First-principles data

r2SCAN ΔSCF on r2SCAN+rVV10 geometries run on bare β-Si3N4(0001), O atom (bonded to C, and to Si of the surface; accepting an H bond from O) of intact adsorbed hexafluoroacetylacetone (enol), coverage 0.67 per nm² (remark: its lab check passed, but had no case like this; the surface is metastable, as it has a lower form; at best metastable, as a reacted form is lower) finished: core-level O 1s binding energy (from the vacuum level of the adsorbate-free surface, calibrated to one measured line) = 538.14 eV
RPBE ΔSCF on r2SCAN+rVV10 geometries run on bare W(110) surface, O atom (in CO; bonded to C, and to W of the surface; one of 2 alike) of the adsorbed product of the step Co(C5H5)(CO)* → Co(C5H5)* + CO* (earlier: CoCp(CO)2 dissociates at its bond to CO), θ = 0.88 nm⁻² (remark: its lab check passed, but had no case like this; the product may have lower forms) finished: core-level O 1s binding energy (from the Fermi level, calibrated to one measured line) = 531.04 eV
HSE06 ΔSCF on r2SCAN+rVV10 geometries run on SiO₂(101) (α-cristobalite, single SiOH: 4.9 nm⁻²), O atom (in C10H10O3Y; bonded to 2 O) of the adsorbed product of the step O-Y(C5H5)2* + O3 → O-Y(C5H5)(C5H5O3)* (earlier: YCp3 binds at O-H and loses Cp as CpH), θ = 0.61 nm⁻² (remark: its lab check passed, but had no case like this; the product may have lower forms; less sure, as electrons probably drifted into a level that the hole pulls down) finished: core-level O 1s binding energy (from the vacuum level of the adsorbate-free surface, calibrated to one measured line) = 540.13 eV, core-level O 1s binding-energy shift (relative to the substrate's own line) = 2.18 eV
PBEsol ΔSCF on r2SCAN+rVV10 geometries run on AlN(0001), with NH2 on three in four of the top Al atoms and NH3 on the rest, O atom (in CO2; bonded to C; accepting an H bond from N) of reacted CO2 (turned into CH2NO2 (with NH2 from the slab, on Al)), coverage 1.00 per nm² (remark: its lab check passed, but had no case like this; the slab has an unscreened polarization field; the slab's own field lowers the top's lines by roughly 0.55 eV against the substrate's; other products may be lower) finished: core-level O 1s binding energy (from the vacuum level of the adsorbate-free surface, calibrated to one measured line) = 535.51 eV
r2SCAN ΔSCF on r2SCAN+rVV10 geometries run on clean TiN(100), O atom (bonded to C, and to Ti of the surface) of intact adsorbed HCHO, θ = 0.86 nm⁻² (remark: its lab check passed, but had no case like this) finished: core-level O 1s binding energy (from the Fermi level, calibrated to one measured line) = 530.54 eV
r2SCAN ΔSCF on r2SCAN+rVV10 geometries run on bare monoclinic ZrO2(-111), surface O atom (bonded to 3 Zr, and to Zr of the adsorbate; 0.3 Å below the adsorbate-free surface's top heavy atom) beside intact adsorbed ZrCp(NMe2)3, coverage 0.75 per nm² (remark: its lab check passed, but had no case like this) finished: core-level O 1s binding energy (from the vacuum level of the adsorbate-free surface, calibrated to one measured line) = 535.39 eV, core-level O 1s binding-energy shift (relative to the substrate's own line) = 0.24 eV, initial-state part of the O 1s shift (relative to the substrate's own line) = 0.27 eV, final-state (screening) part of the O 1s shift (relative to the substrate's own line) = -0.03 eV
r2SCAN ΔSCF on r2SCAN+rVV10 geometries run on α-Al₂O₃ (0001) (hydroxylated, bridging OH: 15.3 nm⁻²), O atom (in C4H10AlO4; bonded to C and Al; accepting an H bond from O) of the adsorbed product of the step O-AlMe(OiPr)* + O3 → O-Al(OiPr)(OOOMe)* (earlier: AlMe2(OiPr) monomer binds at O-H and loses Me as CH4), θ = 0.73 nm⁻² (remark: its lab check passed, but had no case like this; the product may have lower forms) finished: core-level O 1s binding energy (from the vacuum level of the adsorbate-free surface, calibrated to one measured line) = 534.73 eV, core-level O 1s binding-energy shift (relative to the substrate's own line) = 0.49 eV, initial-state part of the O 1s shift (relative to the substrate's own line) = 0.12 eV, final-state (screening) part of the O 1s shift (relative to the substrate's own line) = 0.37 eV
r2SCAN ΔSCF on r2SCAN+rVV10 geometries run on bare Ni(111), O atom (in C5MoO5; bonded to C and Mo) of reacted Mo(CO)6 (split into C5MoO5 (on Ni) and CO (on Ni)), coverage 1.20 per nm² (remark: its lab check passed, but had no case like this; other products may be lower) finished: core-level O 1s binding energy (from the Fermi level, calibrated to one measured line) = 531.07 eV
HSE06 ΔSCF on r2SCAN+rVV10 geometries run on hydroxylated m-HfO₂(001) at a bridging OH coverage of 7.6 nm⁻², surface O atom (bonded to H and 2 Hf, and to Hf of the adsorbate; 0.2 Å above the adsorbate-free surface's top heavy atom) beside the adsorbed product of the step O-Hf(NMe2)3* + H2O → O-Hf(NMe2)2(OH)* + HNMe2 (earlier: Hf(NMe2)4 binds at O-H and loses NMe2 as HNMe2), θ = 0.95 nm⁻² (remark: its lab check passed, but had no case like this; the product may have lower forms) finished: core-level O 1s binding energy (from the vacuum level of the adsorbate-free surface, calibrated to one measured line) = 537.14 eV, core-level O 1s binding-energy shift (relative to the substrate's own line) = 1.83 eV
r2SCAN ΔSCF on r2SCAN+rVV10 geometries run on hydroxylated hexagonal La2O3(0001), with 10.0 OH per nm², surface O atom (bonded to 2 H and La; donating an H bond to O; 0.1 Å above the adsorbate-free surface's top heavy atom) beside intact adsorbed acetylacetone (enol), coverage 0.83 per nm² (remark: its lab check passed, but had no case like this; one of several forms of this termination; the surface is metastable, as it has a lower form; at best metastable, as a reacted form is lower; a bond of the surface opens; a little less sure, as it converged slowly) finished: core-level O 1s binding energy (from the vacuum level of the adsorbate-free surface, calibrated to one measured line) = 536.96 eV
HSE06 ΔSCF on r2SCAN+rVV10 geometries run on hydroxylated anatase TiO₂(001) at a terminal OH coverage of 4.7 nm⁻², surface O atom (bonded to 2 Ti, and to Mo of the adsorbate; 1.1 Å below the adsorbate-free surface's top heavy atom) beside the adsorbed product of the step O-H* + MoO2Cl2 → O-MoO2Cl* + HCl, θ = 0.78 nm⁻² (remark: its lab check passed, but had no case like this; the real surface's full reconstruction is left out; the product may have lower forms) finished: core-level O 1s binding energy (from the vacuum level of the adsorbate-free surface, calibrated to one measured line) = 536.18 eV, core-level O 1s binding-energy shift (relative to the substrate's own line) = 0.42 eV
PBEsol ΔSCF on r2SCAN+rVV10 geometries run on hydroxylated wurtzite ZnO(10-10), with 3.0 terminal OH, 3.0 bridging OH and 3.0 H2O per nm², surface O atom (bonded to H and Zn, and to Hf of the adsorbate; donating an H bond to O; level with the adsorbate-free surface's top heavy atom) beside reacted Hf(NMe2)4 (turned into C8H25HfN4 (with H from the slab, on O)), coverage 0.75 per nm² (remark: its lab check passed, but had no case like this; other products may be lower) finished: core-level O 1s binding energy (from the vacuum level of the adsorbate-free surface, calibrated to one measured line) = 535.89 eV, core-level O 1s binding-energy shift (relative to the substrate's own line) = 0.84 eV
PBEsol ΔSCF on r2SCAN+rVV10 geometries run on OH-terminated β-Ga₂O₃(010) with 5.8 terminal and 5.8 bridging hydroxyls per nm², surface O atom (bonded to 2 Ga, and to Ga of the adsorbate; 1.7 Å below the adsorbate-free surface's top heavy atom) beside the adsorbed product of the step O-H* + GaEt3 → O-GaEt2* + C2H6, θ = 0.73 nm⁻² (remark: its lab check passed, but had no case like this; the product may have lower forms) finished: core-level O 1s binding energy (from the vacuum level of the adsorbate-free surface, calibrated to one measured line) = 535.94 eV, core-level O 1s binding-energy shift (relative to the substrate's own line) = 0.17 eV
r2SCAN ΔSCF on r2SCAN+rVV10 geometries run on amorphous InGaZnO₄ with 6.9 OH groups/nm², O atom (in C4H13N2OZr; bonded to H and Zr; accepting an H bond from O) of the adsorbed product of the step O-Zr(NMe2)3* + H2O → O-Zr(NMe2)2(OH)* + HNMe2 (earlier: Zr(NMe2)4 binds at O-H and loses NMe2 as HNMe2), θ = 0.86 nm⁻² (remark: its lab check passed, but had no case like this; one small patch, and a learned potential made the glass; the surface is metastable, as it has a lower form; the product may have lower forms) finished: core-level O 1s binding energy (from the vacuum level of the adsorbate-free surface, calibrated to one measured line) = 536.02 eV, core-level O 1s binding-energy shift (relative to the substrate's own line) = 1.47 eV, initial-state part of the O 1s shift (relative to the substrate's own line) = 0.22 eV, final-state (screening) part of the O 1s shift (relative to the substrate's own line) = 1.25 eV
PBEsol ΔSCF on r2SCAN+rVV10 geometries run on clean In₀.₅Ga₀.₅As(110), O atom (bonded to H and C) of intact adsorbed acetic acid, θ = 0.69 nm⁻² (remark: its lab check passed, but had no case like this; the alloy is an ordered stand-in; less sure, as electrons probably drifted into a level that the hole pulls down) finished: core-level O 1s binding energy (from the vacuum level of the adsorbate-free surface, calibrated to one measured line) = 538.67 eV
r2SCAN ΔSCF run on metal-insulator-metal stack (amorphous Al₂O₃, W(110) electrodes, O excess of 6.2 atoms/nm²), O atom (bonded to 3 Al at 1.75 to 1.80 Å; 2.4 Å from the defect's centre; 3.4 Å into the amorphous Al2O3 from the electrode's outer plane) at F on O's site (1.8 Å into the amorphous Al2O3 from the electrode's outer plane) in a stack (remark: atoms' shifts narrowly missed their lab check; one small model of the interface; the stack has a lower, rebuilt form; includes a wider rearrangement of the stack; atoms move off their sites; the oxide's binding energies are probably too high) finished: core-level O 1s binding energy (from the Fermi level, calibrated to one measured line) = 531.55 eV
PBEsol ΔSCF on r2SCAN+rVV10 geometries run on (100) surface of Si₀.₅Ge₀.₅ with each dimer capped by OH at silicon and H at germanium, the groups alternating sides along the row, surface O atom (bonded to H, and to Si of the adsorbate; accepting an H bond from O; 1.4 Å above the adsorbate-free surface's top heavy atom) beside reacted Si2H6 (split into SiH3 (on Si) and H4OSi (with OH from the slab, with no bond to the surface)), θ = 0.82 nm⁻² (remark: its lab check passed, but had no case like this; one random arrangement of the alloy; other products may be lower) finished: core-level O 1s binding energy (from the vacuum level of the adsorbate-free surface, calibrated to one measured line) = 537.35 eV
PBEsol ΔSCF on r2SCAN+rVV10 geometries run on Ge(100)-(2×1), with one OH and one H on each dimer, and every OH on the same side of the row, surface O atom (bonded to H and Ge, and to Al of the adsorbate; level with the adsorbate-free surface's top heavy atom) beside the adsorbed product of the step O-H* + AlMe3 → O-AlMe2* + CH4, coverage 0.78 per nm² (remark: its lab check passed, but had no case like this; the product may have lower forms) finished: core-level O 1s binding energy (from the vacuum level of the adsorbate-free surface, calibrated to one measured line) = 537.20 eV